Computed values

At the PBEsol level, MnPdP (P6̄2m, hexagonal) (spins up-up-down) shows a mean nearest-neighbor separation of 2.368 Å.
At the r2SCAN level, ScTiPd (P6̄2m, hexagonal) (on the lattice of ScTiNi) shows a mean nearest-neighbor separation of 2.539 Å and a mean first-shell distance at the Pd site of 2.580 Å.